Simulation summary

| Compound | Symmetry | Case | Functional | Electronic DOS in a window of about ±0.2 eV centered on the Fermi energy [states/eV per atom] |
|---|---|---|---|---|
| TiRh2Ge2 | I4/mmm | +3% biaxial strain in the (001) plane, other dimensions held | r2SCAN+rVV10 | 0.651 |